First-principles data

We ran LC-ωPBE on a Si dangling bond (backed by two Si and one O) near the interface of HfO2/nitrided SiO2 on Si(001) (0.4 Å into the Si from interface 4, the lower (001) face of Si against SiO2, total charge 0, reaction: Si• + H2 → Si-H + H) (remark: one path at one site in one model; the released atom ends up bonded, not free; more than one step, with one saddle converged; the same calculation in HSE06 missed its lab check) and found that its E$_{TS}$ − E$_{IS}$ is 0.92 eV.

When a Si dangling bond (backed by three O) near the interface of SiO2 on Si0.75Ge0.25(001) strained to Si (3.6 Å into the amorphous SiO2 from interface 2, total charge 0, reaction: Si• + HCl → Si-Cl + H) is calculated with LC-ωPBE (remark: one path at one site in one model; the released atom ends up bonded, not free; an end point may not be fully relaxed; not checked against measurements), the E$_{TS}$ − E$_{IS}$ is 0.41 eV, the backward barrier is 1.80 eV and the reaction energy ΔE$_{r}$ (E$_{FS}$ − E$_{IS}$) is -1.39 eV.

We ran DFT-r2SCAN on O vacancy in the vicinity of the a-Al$_{2}$O$_{3}$/a-HfO$_{2}$ interface (5.5 Å into the amorphous HfO2 from interface 1, total charge +1, reaction: H in the O vacancy → the vacancy + H on a nearby anion) (remark: one path at one site in one model; not checked against measurements) and found that its E$_{TS}$ − E$_{IS}$ is 3.07 eV, its backward barrier is 0.93 eV and its reaction energy ΔE$_{r}$ (E$_{FS}$ − E$_{IS}$) is 2.13 eV.

When a regular O atom near the interface of amorphous Al2O3 on β-Ga2O3(-201) (3.4 Å into the amorphous Al2O3 from interface 2, total charge +1, reaction: O-H → H on another O, sought towards the channel's middle) is calculated with DFT-HSE06 (remark: one path at one site in one model; not checked against measurements), the E$_{TS}$ − E$_{IS}$ is 0.57 eV.

We ran DFT-HSE06 on intact In–O bond near the amorphous Al$_{2}$O$_{3}$/amorphous InGaZnO$_{4}$ interface (2.0 Å into the amorphous InGaZnO4 from interface 1, total charge 0, reaction: In-O + H2O → In-OH + H-O) (remark: one path at one site in one model; the bonds that change differ from those named; not checked against measurements) and found that its E$_{TS}$ − E$_{IS}$ is 0.29 eV, its backward barrier is 0.46 eV and its reaction energy ΔE$_{r}$ (E$_{FS}$ − E$_{IS}$) is -0.16 eV.

We ran DFT-r2SCAN on an O vacancy near the interface of amorphous SiO2 on amorphous InGaZnO4 (model 2) (1.8 Å into the amorphous SiO2 from interface 2, total charge +1, reaction: H in the O vacancy → the vacancy + H on a nearby anion) (remark: one path at one site in one model; not checked against measurements) and found that its E$_{TS}$ − E$_{IS}$ is 2.27 eV, its backward barrier is 0.35 eV and its reaction energy ΔE$_{r}$ (E$_{FS}$ − E$_{IS}$) is 1.92 eV.

We ran LC-ωPBE on a near-interface As dangling bond back-bonded to three Ga atoms in HfO$_{2}$/GaAs(110) (1.2 Å into the GaAs from interface 2, the lower (110) face of GaAs against HfO2, total charge 0, reaction: As• + H2 → As-H + H) (remark: one path at one site in one model; the dangling bond's spin starts on another atom; the released atom ends up bonded, not free; not checked against measurements) and found that its E$_{TS}$ − E$_{IS}$ is 1.10 eV, its backward barrier is 1.35 eV and its reaction energy ΔE$_{r}$ (E$_{FS}$ − E$_{IS}$) is -0.25 eV.

When regular O site near the interface between amorphous In$_{3}$GaZn$_{2}$O$_{8}$ and amorphous HfO$_{2}$ on top of it (2.1 Å into the amorphous HfO2 from interface 2, total charge +1, reaction: O-H → H on another O, sought towards the channel's middle) is calculated with DFT-r2SCAN (remark: one path at one site in one model; the start is hardly a minimum; not checked against measurements), the E$_{TS}$ − E$_{IS}$ is 0.01 eV and the reaction energy ΔE$_{r}$ (E$_{FS}$ − E$_{IS}$) is -0.46 eV.

We ran HISS on an N vacancy near the Si$_{3}$N$_{4}$/polar-GaN interfaces (3.4 Å into the amorphous Si3N4 from interface 1, the Ga face, (0001), of GaN against Si3N4, total charge +1, reaction: the N vacancy + H2 → 2 H on its cations) (remark: one path at one site in one model; not checked against measurements) and found that its E$_{TS}$ − E$_{IS}$ is 0.75 eV, its backward barrier is 1.84 eV and its reaction energy ΔE$_{r}$ (E$_{FS}$ − E$_{IS}$) is -1.09 eV.

We ran HISS on an O dangling bond (backed by one Si) near the interface of SiO2 on Si(001) (3.8 Å into the amorphous SiO2 from interface 1, total charge 0, reaction: O-H → bare O + H on a nearby anion) (remark: one path at one site in one model; a route with other bond changes is lower; not checked against measurements) and found that its E$_{TS}$ − E$_{IS}$ is 2.75 eV and its backward barrier is 0.27 eV.

We ran DFT-r2SCAN on O vacancy in the vicinity of the a-InGa$_{3}$Zn$_{2}$O$_{8}$/a-HfO$_{2}$ interface (2.6 Å into the amorphous InGa3Zn2O8 from interface 2, total charge +1, reaction: H in the O vacancy → the vacancy + H on a nearby anion) (remark: one path at one site in one model; not checked against measurements) and found that its E$_{TS}$ − E$_{IS}$ is 1.48 eV.

When an N dangling bond (backed by two Si) near the interface of Si3N4 on the polar faces of Al0.25Ga0.75N (3.3 Å into the amorphous Si3N4 from interface 2, the N face, (000-1), of Al0.25Ga0.75N against Si3N4, total charge 0, reaction: N• + H2 → N-H + H) is calculated with HISS (remark: one path at one site in one model; the released atom ends up bonded, not free; an end point may not be fully relaxed; more than one step, with one saddle converged; the reactants have a lower arrangement; not checked against measurements), the E$_{TS}$ − E$_{IS}$ is 0.59 eV.

We ran DFT-r2SCAN on a C dangling bond (backed by three Si, a C adatom on the hollow site) near the interface of SiO2 on the polar faces of 4H-SiC (model 4) (0.5 Å into the amorphous SiO2 from interface 1, the Si face, (0001), of 4H-SiC against SiO2, total charge 0, reaction: C• + H2 → C-H + H) (remark: one path at one site in one model; the released atom ends up bonded, not free; the same calculation in HSE06 missed its lab check) and found that its E$_{TS}$ − E$_{IS}$ is 0.43 eV, its backward barrier is 2.66 eV and its reaction energy ΔE$_{r}$ (E$_{FS}$ − E$_{IS}$) is -2.23 eV.

When regular O site near the interface between amorphous InGaZn$_{4}$O$_{7}$ and amorphous HfO$_{2}$ on top of it (0.1 Å into the amorphous InGaZn4O7 from interface 2, total charge +1, reaction: O-H → H on another O, sought towards the channel's middle) is calculated with DFT-HSE06 (remark: one path at one site in one model; not checked against measurements), the E$_{TS}$ − E$_{IS}$ is 0.47 eV, the backward barrier is 0.53 eV and the reaction energy ΔE$_{r}$ (E$_{FS}$ − E$_{IS}$) is -0.06 eV.

When an S vacancy near the interface of amorphous SiO$_{2}$ on monolayer MoS$_{2}$ (1.5 Å into the monolayer MoS2 from interface 1, total charge 0, reaction: the S vacancy + H2 → 2 H on its cations) is calculated with r2SCAN+rVV10 (remark: one path at one site in one model; a lower spin state wasn't relaxed; not checked against measurements), the E$_{TS}$ − E$_{IS}$ is 0.77 eV and the backward barrier is 0.94 eV.

When a near-interface N dangling bond back-bonded to three Ga atoms in Al$_{2}$O$_{3}$/GaN(0001) (1.1 Å into the GaN from interface 2, the N face, (000-1), of GaN against Al2O3, total charge 0, reaction: N-H + H′2 → N-H′ + HH′) is calculated with DFT-r2SCAN (remark: one path at one site in one model; not checked against measurements), the E$_{TS}$ − E$_{IS}$ is 1.86 eV, the backward barrier is 1.86 eV and the reaction energy ΔE$_{r}$ (E$_{FS}$ − E$_{IS}$) is 0.00 eV.